Pt_5 on TiN(111) whose next N layer is fully replaced by NH, minimum-energy configuration found, non-reacted with the surface / RPBE (remark: the same calculation in r2SCAN+rVV10 missed its lab check; a larger cell may hold a lower, longer shape; rests on an intact structure that is metastable against reacting with the surface; an idealized termination) / binding energy per atom relative to isolated adatoms (positive = bound) 1.57 eV / detachment energy of one atom to an isolated adatom 2.69 eV / formation energy per atom with respect to bulk metal 1.82 eV / cohesive energy per atom of the adsorbed cluster, including its bonding to the surface, vs. free atoms (positive = bound) 3.01 eV / reaction energy for dissociation into adsorbed fragments of 3 and 2 atoms 2.24 eV
initially bare Al(110), after adsorbing 8.9 I per nm², 0.90 nm² cell / r2SCAN+rVV10 (remark: a rebuilt layer, which a real surface needn't reach; from a provisional projection) / mean ICOHP in the starting surface of the aluminum–aluminum back bonds that remain intact, surface Al subsequently bonded to 1 added I -2.19 eV / mean ICOHP per intact Al–Al back bond in the modified surface, surface Al carrying 1 added I -2.16 eV
beta-Ga2O3 (space group C2/m), F–C defect pair (F_{O}–C_{O}), charge 0, spin 1/2, on the O site with 3 Ga at a mean 1.91 Å and the O site with 3 Ga at a mean 1.87 Å, about C1 symmetry, nucleus: O with 3 Ga at 1.87 to 1.93 Å, 3.04 Å from the atom with the most spin / HSE (remark: this charge is never the stable one) / ¹⁷O A_iso -6.05 MHz / ¹⁷O anisotropic hfi parameter (A∥ − a)/2 -2.25 MHz / ¹⁷O quadrupolar coupling constant C_Q 5.00 MHz / EFG asymmetry parameter η 0.19 / atomic spin population (Voronoi partitioning) 0.012 electrons / net s-electron spin within the atom's projector augmented-wave sphere 0.001 electrons
Ru(OH)* → RuO* + H* on Ru(10-15) / harmonic transition-state theory on RPBE//rev-vdW-DF2 / log10 k_f(200 °C) in s⁻¹ 5.6 / log10 k_f(300 °C) in s⁻¹ 6.9 / log10 k_f(400 °C) in s⁻¹ 7.9 / lg(k_rev/s⁻¹) at 300 °C, site-normalised, unit coverages 2.2
amorphous Si3N4 with surface densities of 4.3 NH2 and 4.3 NH per nm², reaction Co(CO)3(NO) → Co(CO)2(NO)* + CO, cell footprint 1.16 nm², gas pressure set to 10 Pa / transition-state theory on r2SCAN+rVV10 (remark: this method missed its lab check on sticking probabilities; its edge-sharing tetrahedra may be unusually reactive; one patch of a glass that a learned potential made; the adsorbed and transition states count from slightly different forms of the surface; the slab has a lower form) / log₁₀ of the net reaction rate per surface site (s⁻¹) at 150 °C, side reactions ignored -7.5 / log₁₀ of the net reaction rate per surface site (s⁻¹) at 250 °C, side reactions ignored -6.1 / log₁₀ of the net reaction rate per surface site (s⁻¹) at 350 °C, side reactions ignored -5.1 / log₁₀ of the net reaction rate per surface site (s⁻¹) at 450 °C, side reactions ignored -4.4
GaInZnO4 (space group R3m), interstitial Ag atom (Ag_{i}) / DD-RSH-CAM / shortest Ag–O bond length, q = +3 2.12 Å / shortest Ag–O bond length, q = +2 2.09 Å / shortest Ag–O bond length, q = +1 2.22 Å
t-HfO2:Be (P42/nmc) with 6.25% Be on the cation sublattice and 3.12% charge-compensating V_O on the O sublattice, cell and ions relaxed to zero stress, single Hf30Be2O62 SQS cell / r²SCAN (remark: not checked against measurements; the tetragonal cell is distorted, and is tetragonal only on average) / average high-frequency dielectric constant ε_∞ 4.57
Cl occupying the oxygen site in amorphous 10:1:1 In-Ga-Zn oxide, E_F at CBM, vs. ½Cl2 and ½O2, original O-site coordination: 1 Ga (1.84 Å) + 2 In (2.04, 2.14 Å) / r²SCAN (remark: a learned potential made the glass; not checked against measurements; one site in one model; includes a lasting rearrangement of the glass) / formation energy of the defect in the +1 charge state 1.02 eV
reaction MoH2Cp2* → MoH2(cyclo[CCHCHCHCH])(Cp)* + H* on Mo(110) precovered with 1.7 (Cp) per nm², lateral cell area: 1.75 nm² / rev-vdW-DF2 / C–H distance in the transition state, breaking bond 1.50 Å / transition-state imaginary-mode wavenumber with immobile slab atoms, sign dropped 1126 cm-1 / q_Bader(ads) at the TS -1.70 e / change in forward activation energy on including zero-point energy -0.15 eV
a-Al2O3 with OH coverage of 7.2 nm⁻², surface O atom (bonded to H and 2 Al, and to Hf of the adsorbate; donating an H bond to O; 1.5 Å below the adsorbate-free surface's top heavy atom) beside intact adsorbed Hf(OMe)4, coverage = 0.90/nm2 / r2SCAN ΔSCF on r2SCAN+rVV10 geometries (remark: its lab check passed, but had no case like this; one small patch, and a learned potential made the glass; the surface is metastable, as it has a lower form; partly dissociated, with a bond stretched by over 18%; a bond of the surface opens) / E_B(O 1s) (adsorbate-free surface E_vac = 0, calibrated to one experimental line) 537.44 eV / O 1s relative binding energy (substrate line set to zero) 1.41 eV / O 1s core-level shift excluding final-state screening, relative to the same line of the substrate 1.04 eV / core-hole screening contribution to the O 1s BE shift relative to the substrate signal 0.37 eV
one Sn adatom on freestanding monolayer h-BN with a ring vacancy of six atoms whose 6 edge atoms each bear one H, adsorbed state, relaxed / r2SCAN+rVV10 (remark: this method missed its lab check) / out-of-plane distance from the centre plane of the sheet 2.58 Å
a free-standing (110) film of 7 cation layers cut from tetragonal (P42/nmc) Hf0.5Zr0.5O2, indexed on a 3.6 × 3.6 × 5.2 Å cell, Hf and Zr in alternate planes, bare / HSE06 on r2SCAN+rVV10 geometries (remark: not checked against measurements; the film left that phase as it relaxed, and what it became depends on the search; the k-mesh can miss a band edge) / ionization potential (IP) at the face with the higher vacuum level 8.18 eV / E_vac − E_VBM at the surface with the lower E_vac 8.07 eV / EA (higher-vacuum-level surface) 2.98 eV / electron affinity (EA) on the lower-vacuum-level side 2.87 eV / theoretical energy gap (counting any surface states) 5.2 eV
InGaZnO4 (space group R3m) doped with 1.4×10²¹ cm⁻³ Ce on 11.1% of the Ga sites, crystalline, Ga and Zn in distinct layers, ordered neutral dopants, lattice constants fixed at pristine r2SCAN values, SOC neglected / LAK on r2SCAN geometries (remark: the same calculation in HSE06 missed its lab check; dopant states pin the Fermi level, so the carrier count is an estimate) / theoretical E_g(doped) − E_g(undoped), taken between host-like band edges 0.113 eV
B4 ZnO, F–Cu defect pair (F_{O}–Cu_{Zn}), charge +1, spin 1/2, about Cs symmetry, nucleus: F with 3 Zn at 2.10 to 2.12 Å, part of the defect, 2.48 Å from the atom with the most spin / HSE / atomic spin population (Voronoi partitioning) -0.002 electrons
Sc-doped polar orthorhombic ZrO2 (Pca2₁) with Sc on 6.25% of cation sites and charge-compensating vacancies on 1.56% of O sites, (111) film, biaxial strain ε = -2%, one quasi-random cation arrangement in a Zr30Sc2O63 cell / DFT-LDA (remark: not checked against measurements) / ε_r^S (static, mean) 23.7 / static relative permittivity ε_r along the film normal at constant strain 24.1 / average high-frequency dielectric constant ε_∞ 5.45 / static k value along the long a-axis at fixed strain 20.1 / clamped static relative permittivity along b 24.4 / polar-axis (c) static dielectric constant, strain-clamped 26.5
the aqueous cleavage of the Si-O bond of Si(OH)3-OSiF3 (a cluster model of SiO2) by OH⁻, 3 further explicit waters, etchant at 1 mol/L, associative path / ωB97M-V/SMD//B3LYP-D4 (remark: this method missed its lab check) / gas-phase electronic contribution to the activation free energy at 25 °C 49.7 kJ/mol / continuum solvation correction ΔΔG_solv to the free-energy barrier at 25 °C 1.3 kJ/mol / ZPE contribution to ΔG‡ at 25 °C -4.0 kJ/mol / finite-temperature enthalpy correction to the Gibbs free energy barrier (without ZPVE) at 25 °C -4.5 kJ/mol / entropic contribution (−TΔS‡) to the Gibbs free energy of activation at 25 °C 9.9 kJ/mol
SiMe2(NMe2)2 adsorbed on bare β-Mo2N(001), coverage 0.69 per nm², intact / r2SCAN+rVV10 (remark: the surface is metastable, as it has a lower form) / net QTAIM charge of the adsorbate -0.09 e / work function change upon adsorption -1.15 eV
Y-doped polar orthorhombic HfO2 (Pca2₁) with Y on 6.25% of cation sites and charge-compensating vacancies on 1.56% of O sites, coherently strained (111) film, 0% biaxial, disorder represented by one Hf30Y2O63 quasirandom cell, single ferroelectric domain, 1-axis long, 3-axis parallel to the fluorite-referenced polarization / r²SCAN (remark: not checked against measurements) / elastic stiffness C44 90 GPa / elastic stiffness C55 81 GPa / elastic stiffness C66 121 GPa
bare Cu(111) surface relative to amorphous SiO2 with 4.1 OH nm⁻², initial uptake of (cyclopentadienyl)tris(dimethylamido)hafnium after the inhibitor (dimethylamino)trimethylsilane (100 Pa; a layer with a one-molecule gap in each cell wherever it stays), gas-phase precursor at a pressure of 10 Pa / transition-state theory on rev-vdW-DF2//r2SCAN+rVV10 (no better than guessing on published processes) (remark: this method missed its lab check on sticking probabilities; first steps on ideal surfaces, not a film's selectivity; one patch of a glass that a learned potential made; the slab has a lower form; this approach missed its lab check on selectivity; uptake on Cu(111) may be too high; uptake on SiO2 is rough) / lg of the substrate-to-substrate uptake rate ratio, Cu(111) divided by SiO2, T = 150 °C 1.6 / lg of the substrate-to-substrate uptake rate ratio, Cu(111) divided by SiO2, T = 250 °C 1.5
W (space group Im-3m), diffusion of interstitial F / r2SCAN + harmonic transition-state theory (remark: not checked against measurements; most of the impurity would be trapped at vacancies, so a measured diffusivity would be lower) / log₁₀ D (D in m²/s) at 100 °C -11.6 / log₁₀ D (D in m²/s) at 400 °C -9.5 / log₁₀ D (D in m²/s) at 800 °C -8.6 / diffusion E_a (local Arrhenius slope, 400 °C) 0.34 eV / log10 of the diffusion pre-exponential factor D_0 (m²/s) at 400 °C -7.0
reaction CN* → C* + N* on Si-terminated IrSi(011) (axes b < a < c) / harmonic transition-state theory on optB88-vdW//rev-vdW-DF2 (remark: the same calculation in rev-vdW-DF2 missed its lab check on barriers; the barrier may be too low, as DFT didn't follow the whole path) / log10 k_f(200 °C) in s⁻¹ -19.1 / log10 k_f(300 °C) in s⁻¹ -13.5 / log10 k_f(400 °C) in s⁻¹ -9.6 / lg(k_rev/s⁻¹) at 300 °C, site-normalised, unit coverages 5.8
wurtzite-type GaN substituted with zinc on 6.25% of the cation sites and compensating nitrogen vacancies on 2.08% of the nitrogen sites, cell and ions relaxed to zero stress, single Ga45Zn3N47 SQS cell / r²SCAN (remark: not checked against measurements) / lattice constant a 3.197 Å / c 5.199 Å
Gd-doped polar orthorhombic HfO2 (Pca2₁) with Gd on 12.5% of cation sites and charge-compensating vacancies on 3.12% of O sites, coherently strained (001) film, 0% biaxial, disorder represented by one Hf28Gd4O62 quasirandom cell, single ferroelectric domain, 1-axis long, 3-axis parallel to the fluorite-referenced polarization / r2SCAN+rVV10 (remark: not checked against measurements) / effective d33 of a film clamped by its substrate, along the film normal -2.08 pm/V
missing O atom near the interface of amorphous ZrO2 with amorphous Al2O3, layer: amorphous ZrO2, distance from interface 2: 4.1 Å, bonded atoms: 3 Zr / HISS (remark: one site in one model; the glass itself may hold the carrier; not converged with the cell's size; a lower structure may be missing; the same calculation in HSE06 missed its lab check) / Fermi level above the amorphous ZrO2 VBM at which charge states +2 and 0 have equal formation energy 5.01 eV
Li2PtSb (space group F-43m), r2SCAN structure / HSE / ρ₀λ product (constant mean free path approximation) 11.6 ×10⁻¹⁶ Ω m²
gas-phase dissociation CuCp(CNMe)⁻ → Cu(CNMe) + Cp⁻, CNMe: methyl isocyanide / ωB97M-V//ωB97X-D3(BJ) (remark: not checked against measurements; the ion is at best metastable; a dipole-bound anion wouldn't show in this basis) / D(0 K) 1.89 eV
gas-phase protolysis MoH2Cp2 + HCOOH → MoH(HCOO)Cp2 + H2 / ωB97M-V//ωB97X-D3(BJ) (remark: this method missed its lab check on activation energies) / activation enthalpy at 298 K relative to the separated reactants on the singlet surface 133.8 kJ/mol
Si–Si bond oxidation by H2O2 in the presence of HCl in water (Si(SiH3)(OH)2-SiH3 cluster model of Si), extra explicit H2O: 3, etchant: 1 M and preassociated, oxidation: multistep / ωB97M-V/SMD//B3LYP-D4 (remark: this method missed its lab check; the change with temperature is unreliable) / ΔG‡ at 80 °C (maximum rise in G from the reactants or any prior minimum) 99.7 kJ/mol / log10 of the Eyring rate constant per bond (s⁻¹) at 80 °C and 1 M preassociated etchant -1.9
gas-phase dissociative ionization e⁻ + Ta(NMe2)2 → Ta(NMe2) + NMe2⁺ + 2 e⁻ / B2GP-PLYP-D3(BJ)//ωB97X-D3(BJ) (remark: not checked against measurements; spin-contaminated; a ground state's spin is unsure; the ion is taken intact, though it has a lower isomer) / E_th (thermochemical, 0 K) 12.89 eV
the intrinsic stacking fault on (111) in a random fcc Cu0.917Zn0.083 alloy, without segregation / r²SCAN (remark: this method missed its lab check) / areal fault energy 28.8 mJ/m²
Langmuir–Hinshelwood step TaBr* + H* → Ta* + HBr* on Al-terminated Al3Ta(110) / optB88-vdW//rev-vdW-DF2 (remark: this method puts whole depositions too far uphill) / ΔE_r (each adsorbed species calculated separately) 2.13 eV
V-phase AlSc2Si2, crystal structure from r2SCAN / LAK + Boltzmann transport with a constant relaxation time (remark: the same calculation in r2SCAN missed its lab check on Hall coefficients for a constant mean free path) / initial slope dρ_H/dB of the ordinary Hall resistivity for B ∥ a at 295 K (negative if electron-like) 4.59 ×10⁻¹⁰ m³/C / 295 K low-field ordinary Hall coefficient (B along c, electrons negative, holes positive) -4.73 ×10⁻¹⁰ m³/C / low-field ordinary Hall constant at 295 K, averaged over field directions (positive if hole-like) 1.48 ×10⁻¹⁰ m³/C